First-principles data

Rh(Me-amd)(CO)2 adsorbed on Rh(111) precovered with 15.9 Zn per nm² (1.57 nm² cell, Me-amd: N,N'-dimethylacetamidinate) was studied in rev-vdW-DF2, where its C-O bond length within the adsorbate equals 1.16 Å.